bare Co(0001), surface Co atom (bonded to 9 Co, and to Ga of the adsorbate; level with the adsorbate-free surface's top heavy atom; one of 2 alike) beside intact adsorbed GaMe3, coverage 1.19 per nm² by r2SCAN on r2SCAN+rVV10 geometries (remark: at best metastable, as a reacted form is lower) -> Bader atomic charge q(Co) in the electronic ground state -0.02 e, final-state partial charge on Co from Bader analysis, including the charge of the core hole -0.12 e, spin magnetic moment localised on the cobalt site in the ground state (GS) 1.82 μB, m_spin at the Co site (core hole present) 0.49 μB